Simulation summary

the dissociation of adsorbed Al(CH3CH(CH2)CH3)(Me-amd) into Al(CH3CH(CH2)CH3)* and Me-amd* on Al/Co-terminated CoAl(110) (Me-amd: N,N'-dimethylacetamidinate) was studied in rev-vdW-DF2, where its Al-N bond length in the transition state (breaking bond) equals 2.62 angstrom, its TS imaginary mode frequency with a frozen slab (absolute value) equals 50 cm⁻¹, its total net Bader charge of the adsorbed species in the TS geometry equals 0.20 e and its zero-point energy contribution to the forward activation barrier equals 0.00 eV.
Al(N(CH3)2)2Cl* → Al(N(CH3)2)Cl* + N(CH3)2* on the Al/Sc-terminated Al3Sc(111) surface was studied in rev-vdW-DF2, where its Al-N bond length in the transition state (breaking bond) equals 2.82 angstrom, its TS imaginary mode frequency with a frozen slab (absolute value) equals 79 cm⁻¹, its total net Bader charge of the adsorbed species in the TS geometry equals -1.34 e and its zero-point energy contribution to the forward activation barrier equals -0.07 eV.
Within rev-vdW-DF2, Al(N(CH3)2)3* → Al(N(CH3)2)2* + N(CH3)2* on the Al/Ni-terminated NiAl(110) surface is found to have an Al-N bond length in the transition state (breaking bond) of 2.85 angstrom, a TS imaginary mode frequency with a frozen slab (absolute value) of 90 cm⁻¹, a total net Bader charge of the adsorbed species in the TS geometry of -0.51 e and a zero-point energy contribution to the forward activation barrier of -0.04 eV.
the formation of Al(N(CH3)2)Br* and N(CH3)2* from Al(N(CH3)2)2Br* on the Al3Ti(110) slab terminated by Al atoms was studied in rev-vdW-DF2, where its Al-N bond length in the transition state (breaking bond) equals 2.85 angstrom, its TS imaginary mode frequency with a frozen slab (absolute value) equals 159 cm⁻¹, its total net Bader charge of the adsorbed species in the TS geometry equals -1.41 e and its zero-point energy contribution to the forward activation barrier equals -0.04 eV.
Al(N(CH3)2)3* → Al(N(CH3)2)2* + N(CH3)2* on the Al/Ir-terminated IrAl(110) surface was studied in rev-vdW-DF2, where its Al-N bond length in the transition state (breaking bond) equals 2.47 angstrom, its TS imaginary mode frequency with a frozen slab (absolute value) equals 173 cm⁻¹, its total net Bader charge of the adsorbed species in the TS geometry equals 0.19 e and its zero-point energy contribution to the forward activation barrier equals 0.01 eV.
the reaction Al(N(CH3)2)2I* → Al(N(CH3)2)I* + N(CH3)2* on Al-terminated γ-TiAl(110) was studied in rev-vdW-DF2, where its Al-N bond length in the transition state (breaking bond) equals 2.99 angstrom, its TS imaginary mode frequency with a frozen slab (absolute value) equals 107 cm⁻¹, its total net Bader charge of the adsorbed species in the TS geometry equals -1.47 e and its zero-point energy contribution to the forward activation barrier equals -0.05 eV.
Within rev-vdW-DF2, the splitting of surface-bound AlH(N(CH3)3) into surface-bound AlH and N(CH3)3 fragments on the Al-terminated (110) face of Al3Ta is found to have an Al-N bond length in the transition state (breaking bond) of 3.13 angstrom, a TS imaginary mode frequency with a frozen slab (absolute value) of 54 cm⁻¹ and a zero-point energy contribution to the forward activation barrier of -0.05 eV.